Simulation summary

crystal & symmetry & system & method & remark & result \\
\hline
monoclinic CuLiO$_2$ & C2/m, No. 12 & (100) surface plane, 12.5 Å thick film & WC & - & surface energy 0.4 J/m² \\
hexagonal ordered Si$_{0.5}$Sn$_{0.5}$ & P6$_3$/mmc, No. 194 & - & WC & - & density of states within about 0.2 eV of the Fermi level 0.501 states/eV per atom \\
monoclinic Nb$_4$TaZrN$_6$ & Cm, No. 8 & - & r²SCAN & - & energy of formation -1.4 eV per atom \\
monoclinic ScYN$_2$ & C2/m, No. 12 & (010) surface plane, 6.6 Å thick film & LDA & doubtful: it includes the strain energy of another functional's geometry & surface energy 2.5 J/m² \\